DFT results

| Formula | System | Functional | Remark | Result |
|---|---|---|---|---|
| α-cristobalite SiO<sub>2</sub>(101) with a single-silanol density of 4.9 nm⁻² | those unreacted O-H bonds that were held in place (4 per cell) around the step Hf-O-H* + SiMe3(NMe2) → Hf-O-SiMe3* + HNMe2 (earlier: HfCl4 binds at O-H and loses Cl as HCl, then H2O replaces the grafted group's Cl with OH, releasing HCl (three times)), lateral cell size 1.6 nm² | finite-field PBEsol | not checked against measurements; another conformer than in r2SCAN+rVV10; the product may have lower forms; each bond is taken as a local mode | total IR intensity of their stretching modes after the reaction step (electric field normal to the surface) 292 km/mol |
| Si(110) surface with all other sites capped by H | those unreacted Si-H bonds that were held in place (9 per cell) around the step Si2H6(g) → Si2H5* + H* (at two bonded surface atoms (bare Ge and bare Ge)), lateral cell size 1.3 nm² | finite-field PBEsol | not checked against measurements; each bond is taken as a local mode | summed IR stretch intensity (before the step, E ⊥ surface) 65 km/mol |
| Si<sub>0.5</sub>Ge<sub>0.5</sub>(100)-(2×1) at 1 ML H coverage (one H on each dimer atom) | those unreacted Si-H bonds that were held in place (3 per cell) around the step Si-H* + HfCl4 → Si-HfCl3* + HCl, lateral cell size 1.2 nm² | finite-field PBEsol | not checked against measurements; one random arrangement of the alloy; each bond is taken as a local mode | summed IR stretch intensity (before the step, E ⊥ surface) 39 km/mol |